Calculated properties

RbKO (space group F-43m) by DFT-HSE06 → E_form -0.90 eV/atom
ordered Cs0.5Na0.5H (space group Cmce) by DFT-r2SCAN → atomic volume 24.7 Å³ per atom
La3Cu2Br2 (space group P-6m2) by DFT-r2SCAN → atomic volume 27.1 Å³ per atom
NiBrCl (space group Pmn2_1) by DFT-r2SCAN → density 4.63 g/cc, energy relative to the most stable decomposition products 91 meV atom⁻¹, crystal binding energy relative to isolated atoms 3.23 eV/atom
Cr2VO6 (space group P4_2/mnm) by r2SCAN+U+rVV10 → magnetic moment 0.56 μB/atom
AlF3 (space group I4/mcm) by DFT-r2SCAN → density 3.07 g/cc, energy relative to the most stable decomposition products 6 meV atom⁻¹, crystal binding energy relative to isolated atoms 5.42 eV/atom [measured: AlF3 (R-3c): cohesive energy 2067.5 kJ/mol (298 K, enthalpy of atomisation at 298.15 K); AlF3 (trigonal, R-3c): density 3.1 g/cm³]
LiGeP (space group P3m1) by rev-vdW-DF2 → E_form -0.32 eV/atom
CsFeF5 (space group P4/m) by r2SCAN+U → maximum local moment m_max 3.25 Bohr magnetons, saturation magnetic polarisation Js 0.00 T, FM stabilisation energy against the most favourable competing order -89 meV per magnetic atom
Y2PdSi3 (space group P6/mmm), (10-11) surface by DFT-r2SCAN → E_surf 1.52 J/m2
SrTiO2F (space group I4/mcm) by a learned potential, which relaxed it where DFT didn't → volume from machine-learning force field relaxation without DFT refinement 12.60 Å³ per atom, formation energy after relaxation with a machine-learned potential only -3.348 eV/atom, energy above hull after MLIP-only relaxation 219 meV atom⁻¹
Bi2OS2 (space group P4/nmm) by r2SCAN+rVV10 → density 7.63 g/cc, energy relative to the most stable decomposition products -5 meV atom⁻¹, crystal binding energy relative to isolated atoms 3.61 eV/atom
Ba5Pb3O (space group I4/mcm) by DFT-PBE → atomic volume 40.2 Å³ per atom
hexagonal ZrO by DFT-PBE → incompressibility 196 GPa
Li3Cr2MoO6 (space group C2/m) by DFT-r2SCAN (remark: the magnetic order is undecided) → magnetic moment 0.25 μB/atom
LuCu3Se3 (space group R-3) by DFT-r2SCAN → atomic volume 19.2 Å³ per atom
Ti2O3F (space group Amm2) by r2SCANh → calculated energy gap 1.07 eV
Cs2GaH4I (space group I-42m) by DFT-HSE06 → calculated energy gap 5.06 eV
CaNi(CN)2 (space group P3m1) by r2SCAN+rVV10 → E_form -0.24 eV/atom
Hf6OsGa2 (space group P-62m) by DFT-r2SCAN → incompressibility 129 GPa
Rb3GdF6 (space group P2_1/c) by DFT-PBE → E_form -3.28 eV/atom
BaZnSi (space group P63/mmc) by DFT-PBE → density 4.71 g/cc, energy relative to the most stable decomposition products -41 meV atom⁻¹, crystal binding energy relative to isolated atoms 2.91 eV/atom, electronic DOS g(EF) 0.28 per eV per atom
BaZn2F6 (space group P63/mcm) by DFT-HSE06 → calculated Eg^dir 7.24 eV
KBaFeH7 (space group P-4), no spin by DFT-r2SCAN → E_form -0.33 eV/atom
Cr2VO5 (space group Cc) by r2SCAN+U (remark: the magnetic order is undecided) → maximum local moment m_max 2.44 Bohr magnetons, FM stabilisation energy against the most favourable competing order 0.2 meV per magnetic atom
CHP (space group I4mm) by r2SCAN+D4 → calculated energy gap 2.83 eV
DyPdSb (space group F-43m) by DFT-PBE → atomic volume 23.9 Å³ per atom
KNaSeF6 (space group P312) by DFT-HSE06 → calculated energy gap 5.81 eV
Fe3O4 (space group Cm) by r2SCAN+U → magnetic moment 0.71 μB/atom [measured: Fe3O4 (magnetite): saturation moment per atom 0.586 μB (saturation moment per formula unit, 0 K)]
Ba2AuN (space group P6_3/mmc) by r2SCAN+rVV10, harmonic → lowest zone-center optical phonon frequency from r2SCAN (imaginary modes shown as negative) 35 cm⁻¹, frequency of the top phonon branch at Γ at the r2SCAN level, ignoring LO-TO splitting 397 cm⁻¹, lowest r2SCAN vibrational frequency among modes that double the unit cell (negative for an imaginary mode) 19 cm⁻¹, r²SCAN minimum phonon frequency (negative if imaginary, otherwise set to 0) 0 cm⁻¹, upper limit of the r2SCAN phonon spectrum 398 cm⁻¹, average phonon frequency ⟨ω⟩ calculated with r2SCAN 116 cm⁻¹
RbTlGeO4 (space group I-4) by DFT-HSE06 → calculated energy gap 3.28 eV
K2Zr(BO3)2 (space group R-3m) by r2SCAN+rVV10 → density 3.44 g/cc, energy relative to the most stable decomposition products -35 meV atom⁻¹, crystal binding energy relative to isolated atoms 6.30 eV/atom
Hf3Ni20B6 (space group Fm-3m) by DFT-r2SCAN → E_form -0.44 eV/atom